Computed values

Formula, Space group, Case, Functional, Remark, Result
MnCl2(10-14), -, "reaction Mn* + 2 Cl* + Hacac(g) → Mn vacancy + MnCl(acac)(g) + HCl(g) at a top Mn atom (originally bonded to 5 Cl), surface unit cell of 1.58 nm²", r2SCAN+rVV10, this method missed its lab check on which materials etch, overall reaction energy per atom removed 2.65 eV
anatase-type TiO2 containing 1 interstitial Li and 1 Ti-site La for every 8 formula units, -, "energetically preferred among sampled configurations, mechanically free, P1 structure, axes a ≤ b of the anatase parent cell", PBEsol on r2SCAN+rVV10 geometries, not checked against measurements, average oxygen Born charge along a -2.93 e; ⟨Z*bb⟩ of O -2.93 e; mean O Born charge Z* parallel to the c axis -2.68 e; average lithium Born charge along a 0.80 e; ⟨Z*bb⟩ of Li 0.87 e; mean Li Born charge Z* parallel to the c axis 0.86 e
a-Al2O3 with a surface OH coverage of 7.2 per nm², -, "reaction HCOOH → O2CH* + H* (by O-H scission), 10 Pa gas pressure, 1.11 nm² cell", transition-state theory on rev-vdW-DF2//r2SCAN+rVV10, this method missed its lab check on sticking probabilities; includes a surface proton's move; one patch of a glass that a learned potential made; the slab has a lower form; with estimated vibrations, "log10 of the surface reaction rate constant relative to the adsorbed state, k in s⁻¹, T = 250 °C 11.0"
decomposition of adsorbed CH3CCH to adsorbed CH2CCH and adsorbed H on the silicon-terminated (10-11) face of hexagonal MoSi2, -, -, RPBE//rev-vdW-DF2, -, Ea from the adsorbed reactant 0.86 eV; transition-state energy referenced to the vapor-phase reactant -0.85 eV
amorphous HfO2 surface at a coverage of 6.7 OH per nm², -, "C atom (bonded to H and 2 C; one of 4 alike) of intact adsorbed MgCp2, at a coverage of 0.84/nm²", r2SCAN on r2SCAN+rVV10 geometries, "one small patch, and a learned potential made the glass; partly dissociated, with a bond stretched by over 18%", ground-state partial charge on C from Bader analysis -0.18 e; Bader charge of C with the core hole (hole charge included) -1.26 e; increase in the adsorbate's Bader electron population with the core hole (an overestimate of the charge transfer) 0.12; initial-state C 1s CLS range over like atoms (max − min) 0.11 eV
the reaction Rh(CH2CHCH2)3(g) + 15/2 HCHO(g) → Rh(s) + 9/2 C2H4(g) + 15/2 CO(g) + 6 H2(g), -, -, ωB97M(2) with measured sublimation enthalpies, the same calculation in ωB97M-V missed its lab check, ΔH_298K for the reaction 0.18 eV
aqueous [Ni(NH3)5(H2O)]²⁺, -, "octahedral, triplet", ωB97M-V/SMD//B3LYP-D4 with 12 explicit outer waters, -, net intrinsic atomic orbital charge of the outer-sphere water molecules 0.14 e
monoclinic zirconia, #14, "Co substitutional on Zr, total magnetic moment 5 μB for q = 0 and 4 μB for q = -1", DD-r2SCAN, from an extrapolated curve; such values missed their lab check, "reorganization energy in charge state 0, from the optimized geometry of charge state -1 1.23 eV; Huang–Rhys factor in charge state 0, starting from the geometry of charge state -1 33"
the reaction CH2CH2CH2C* → CHCH2CH2C* + H* on Ir(111), -, -, r2SCAN+rVV10//rev-vdW-DF2, not checked against measurements, "reaction energy relative to isolated adsorbed species, without coadsorbate interactions -0.03 eV"
water-solvated [Ta(C4H2O4)(OH)3(H2O)] complex, -, "octahedral, singlet, ligand bound by 2 carboxyl O; ligand, in any protonation state: maleate", B3LYP-D4/C-PCM with no outer waters, -, internuclear distance between the most positively charged H and the O bonded to it 0.972 Å; vibrational zero-point energy 320.4 kJ mol⁻¹; coordination number of tantalum 6
rhodium cluster (n = 6) on a monolayer WS2 support, -, "putative global minimum, unreacted with the surface", PBEsol, the same calculation in r2SCAN+rVV10 missed its lab check, "binding energy per atom relative to isolated adatoms (positive = bound) 1.00 eV; reaction energy for cluster(N) → cluster(N−1) + isolated adatom, all adsorbed 1.63 eV; formation energy per atom relative to the bulk metal 2.11 eV; per-atom atomization energy of the supported cluster, to free atoms and the bare surface 4.57 eV; reaction energy for dissociation into adsorbed fragments of 4 and 2 atoms 2.13 eV; reaction energy for dissociation into adsorbed fragments of 3 and 3 atoms 2.32 eV"
SiHBr adsorbed on the W(110) surface, -, -, r2SCAN+rVV10//rev-vdW-DF2, the same calculation in rev-vdW-DF2 missed its lab check, "formation energy E_f with respect to gaseous SiH4, HBr and H2 -3.19 eV"
an isolated pair of neutral H and Na atoms, -, "lowest electronic state found, spin-unrestricted", scalar-relativistic r2SCAN, -, ⟨S²⟩ at 0.25 Å 0.00; ⟨S²⟩ at 0.3 Å 0.00; ⟨S²⟩ at 0.35 Å 0.00; ⟨S²⟩ at 0.4 Å 0.00; ⟨S²⟩ at 0.45 Å 0.00; ⟨S²⟩ at 0.5 Å 0.00
GeSi3, #115, "Cu substitutional on Si, ordered alloy, 2g site coordinated by 2 Si and 2 Ge, mean distance 2.38 Å", DD-RSH-CAM, this charge state isn't settled, "nearest-neighbour Cu–Si distance, charge state +1 2.30 Å; Δr(Cu) from the lattice site, q = +1 0.22 Å"
P in place of one Nb atom 3.3 Å below the Si-terminated NbSi2(10-12) surface, -, P relaxes off the site, RPBE on rescaled rev-vdW-DF2 geometries, "the same calculation in rev-vdW-DF2 missed its lab check on pure metals; metastable, as a structure with a displaced host atom lies lower; reference state: metastable, as a structure with a displaced host atom lies lower", ΔE_seg (this site minus the equivalent site at 4.1 Å depth) -0.48 eV
gas-phase formation of MoO2(HCOO)F and HF from MoO2F2 and HCOOH by protonolysis, -, -, CCSD(T)//ωB97X-D3(BJ), the same calculation in ωB97M-V missed its lab check on transition metals' reaction enthalpies, reaction enthalpy ΔHr (298 K) -0.6 kJ mol⁻¹
non-crystalline In–Ga–Zn oxide with [In]:[Ga]:[Zn] = 3:1:2, -, "In atom (bonded to 6 O; 3.41 Å from the defect) at an O vacancy (charge 0; the missing O was bonded to 3 In and 1 Zn; nearest metals Zn at 1.5 Å, In at 2.0 Å, In at 2.4 Å, In at 2.7 Å and In at 3.4 Å)", HSE06 on r2SCAN geometries, "such values missed their lab check, which had only other elements; a learned potential made the glass; includes a lasting rearrangement of the glass", QCC C_Q for In-115 170 MHz
isolated system of one neutral yttrium atom and one neutral mercury atom, -, "lowest-energy state found, with respect to the isolated atoms", scalar-relativistic PBE0, not checked against measurements, V(r = 0.35 Å) 10533.5 eV; V(r = 0.4 Å) 7259.4 eV; V(r = 0.45 Å) 5089.8 eV; V(r = 0.5 Å) 3620.1 eV; V(r = 0.6 Å) 1971.3 eV; V(r = 0.7 Å) 1154.6 eV
regular Hf-O bond near the interface of HfO2/nitrided SiO2 on Si(001), -, "1.1 Å into the amorphous SiO2 from interface 2, the first interface of SiO2 with HfO2, total charge 0, reaction: Hf-O + H2O → Hf-OH + H-O", r2SCAN, "one path at one site in one model; the end is hardly a minimum; no saddle lies above both ends; only H's modes are counted, with one too many at the saddle; not checked against measurements", "ΔZPE of the forward barrier for H 0.001 eV; change in forward barrier height due to zero-point energy, deuterated 0.000 eV; zero-point energy correction to the reverse barrier for hydrogen 0.008 eV; ΔZPE of the reverse barrier with deuterium 0.006 eV; zero-point energy contribution to ΔE of reaction, with hydrogen -0.008 eV; ZPE correction to the reaction energy (D) -0.005 eV"
the reaction SiF3N(CH3)2* → SiF2N(CH3)2* + F* on Si-terminated TaSi2(10-12), -, -, harmonic transition-state theory on RPBE//rev-vdW-DF2, DFT didn't follow the whole path, base-10 logarithm of the per-site reverse rate constant in s⁻¹ at 300 °C and unit coverages -1.4; log10 of the reactive sticking coefficient at 300 °C -17.5
α-cristobalite SiO2(101) with 4.9 single silanols per nm², -, "etch step (*O)3Si(OH) + HBr(g) → (*O)3SiBr + H2O(g) (HBr replacing OH), 1.63 nm² cell", transition-state theory on ωB97M-V//r2SCAN+rVV10, r2SCAN+rVV10 missed its lab check on barriers, "log10 of the rate in s⁻¹ at which a free site reacts over the barrier with the gas at 1 Torr, 25 °C -11.6; log10 of the rate in s⁻¹ at which a free site reacts over the barrier with the gas at 1 Torr, 250 °C -5.6; log10 of the rate in s⁻¹ at which a free site reacts over the barrier with the gas at 1 Torr, 600 °C -2.3; log10 k_ads→TS (s⁻¹) at 25 °C, adsorbed state as reactant -5.3; log10 k_ads→TS (s⁻¹) at 250 °C, adsorbed state as reactant 2.4"
zinc-blende GeSi, #216, H substitutional on Ge, r2SCAN with HSE06 band edges, -, E(0/−) - E_VBM 0.46 eV; E_CBM - E(0/−) 0.63 eV
cyclo[CH2CH2CH2CHCH] adsorbed on Sc/Si-terminated ScSi(010) (axes c < a < b), -, -, optB88-vdW//rev-vdW-DF2, the same calculation in rev-vdW-DF2 missed its lab check on binding energies; the program warned about an electronic state, Gibbs adsorption energy within the harmonic approximation at 200 °C and 10 Pa 0.29 eV; Gibbs adsorption energy within the harmonic approximation at 300 °C and 10 Pa 0.56 eV; Gibbs adsorption energy within the harmonic approximation at 400 °C and 10 Pa 0.82 eV
amorphous In-Ga-Zn oxide (In:Ga:Zn = 1:3:2), -, "defect-free, quenched sample 3", HSE06 ΔSCF on r2SCAN geometries, such values missed their lab check; a learned potential made the glass, "offset of the average oxygen 1s minus indium 3d binding-energy difference from the crystalline In2O3 value 0.04 eV; shift in mean XPS binding energy difference (O 1s − Ga 2p), referenced to crystalline β-phase Ga2O3 -0.28 eV; offset of the average oxygen 1s minus zinc 2p binding-energy difference from the crystalline ZnO value -0.31 eV"
free-standing (101) slab of tetragonal (P42/nmc) Hf0.5Zr0.5O2 with 2 cation layers, -, "indexing cell: 3.6 × 3.6 × 5.2 Å, cation order: alternating Hf/Zr planes, H2O coverage: 4 per 45 Å² cell on each face", one-shot HSE06 on r2SCAN+rVV10 orbitals and geometries, not checked against measurements; sensitive to the arrangement of H; the k-mesh can miss a band edge, ionisation energy (mean of both faces) 6.74 eV; electron affinity averaged over both surfaces 0.98 eV; computed band gap (counting any surface states) 5.76 eV
bare Ru(0001), -, "reaction SiMe2(NMe2)2 → C6H17N2Si* + H* (by C-H scission; SiMe2(NMe2)2 = bis(dimethylamino)dimethylsilane), 1.01 nm² cell", optB88-vdW//r2SCAN+rVV10, r2SCAN+rVV10 missed its lab check on barriers, energy barrier with respect to the adsorbed state 0.39 eV; transition-state energy relative to the separated reactants -1.27 eV
gas-phase ligand exchange Al(CH3CH(CH3)O)(CH3)2 + AlH3 → AlH(CH3)2 + AlH2(CH3CH(CH3)O), -, -, collision-limit rate theory on CCSD(T)//ωB97X-D3(BJ), "not checked against measurements; no saddle was found, and the real rate may be far lower; the pair may be trapped as a complex", log10 of an upper bound on the high-pressure-limit rate coefficient in cm³ molecule⁻¹ s⁻¹ at 100 °C -9.5; log10 of an upper bound on the high-pressure-limit rate coefficient in cm³ molecule⁻¹ s⁻¹ at 200 °C -9.4; log10 of an upper bound on the high-pressure-limit rate coefficient in cm³ molecule⁻¹ s⁻¹ at 300 °C -9.4; log10 of an upper bound on the high-pressure-limit rate coefficient in cm³ molecule⁻¹ s⁻¹ at 400 °C -9.3
CoCl2 + SiCl3 → CoCl + SiCl4 reaction with all species adsorbed on Si-terminated CoSi2(111), -, -, rev-vdW-DF2, further bonds break past the saddle, "TS Co···Cl distance (bond cleavage) 3.56 Å; dTS(Cl-Si), forming bond 2.67 Å; ν_imag of the transition state (magnitude, slab frozen) 117 1/cm; transition-state net Bader charge of the adsorbate -1.66 e; ZPE difference between transition state and initial state -0.02 eV"
amorphous SiO2 between TiN(001) electrodes with 1.7 more O per nm², -, Si atom (bonded to 3 O at 1.62 to 1.69 Å and 1 N at 1.74 Å; 2.3 Å into the amorphous SiO2 from the electrode's outer plane) in a stack, LAK ΔSCF on r2SCAN geometries, atoms' shifts narrowly missed their lab check; one small model of the interface; the oxide's binding energies are probably too high, Si 2p core-level binding energy referenced to EF and calibrated against one experimental peak 103.15 eV
silicon, -, "interstitial C atom paired with an interstitial C atom, -1 charge state, C_2h symmetry", r2SCAN, -, "mean distance from C to 3 Si neighbours (for the defect's C with the shorter distance to its nearest Si, 64-site cell, one k-point) 1.795 Å; mean distance from C to 3 Si neighbours (for the defect's C with the longer distance to its nearest Si, 64-site cell, one k-point) 1.796 Å; total spin magnetic moment 1 μB"
4-formula-unit SrTiO3 perovskite supercell with 1 Hf substituted for Ti, -, "P4 phase, (001) film epitaxially constrained to the SrRuO3 lattice, pseudocubic axes a ≤ b, single domain at constant strain and 0 K", r2SCAN+rVV10 with PBEsol's Born charges and ε∞, "this method missed its lab check; functionals give different space groups; for one orientation of the dopants; the cell is polar, so this may be a frozen ferroelectric's response; omits the quantum motion that keeps real SrTiO3 non-polar", orientationally averaged static dielectric constant 301; out-of-plane static κ 42.9; static k-value in the a direction 430; static dielectric constant along b 430; static dielectric constant along c 42.9
added hydrogen atom in amorphous WN, -, "in one cell, at the highest saddle of the easiest endless path, with nearby atoms W 1.76, W 1.79, W 1.84, N 2.00 Å away, without zero-point energy", r2SCAN, not checked against measurements; for H in metallic glasses such barriers are mostly above the measured ones; a learned potential made the glass, energy barrier to permeation per permeating atom measured from gas-phase H2 1.53 eV; diffusion barrier 1.91 eV